Calculated properties

gamma-SnF2 (space group P41212) by DFT-r2SCAN → VB1–VB2 splitting 0.66 eV
rock-salt RbI (space group Fm-3m) by r2SCAN + SOC → depth of the split-off band below the valence-band maximum 1.00 eV, magnitude of the valence-band spin splitting 0.00 meV, spin-splitting parameter α of the valence band 0.00 eV Å, spin-orbit-induced spin splitting in the conduction band 0.00 meV, k-linear conduction-band spin-splitting coefficient 0.00 eV Å